First-principles data

HSE06 on r2SCAN geometries predicts that an O atom (bonded to 3 In; 3.25 Å from the defect) at an O vacancy (charge 0; the missing O was bonded to 3 In and 1 Zn; nearest metals In at 1.8 Å, In at 2.1 Å, Zn at 2.4 Å, In at 2.4 Å and Ga at 2.9 Å) in amorphous indium gallium zinc oxide with an atomic ratio of In:Ga:Zn = 3:1:1 (remark: such values missed their lab check; a learned potential made the glass) has a ¹⁷O quadrupole coupling constant (C_Q) of 4.06 MHz.
r²SCAN gives a Ga atom (with a share of the trapped electrons; neighbours O at 1.91, 1.94, 1.96 and 2.05 Å; nearest metal Zn at 2.59 Å; 1.55 Å from the defect) at an O vacancy (charge 0; the missing O was bonded to 2 Ga and 1 Zn; nearest metals Zn at 1.5 Å, Ga at 1.6 Å, Ga at 1.8 Å, Ga at 3.1 Å and Ga at 3.3 Å) in amorphous oxide of Ga and Zn in the atomic ratio 2:1 (remark: such values missed their lab check; a learned potential made the glass; the sign means little, as η is near 1) a nuclear quadrupole coupling constant C_Q of ⁷¹Ga of -10.4 MHz and an EFG tensor asymmetry of 0.94.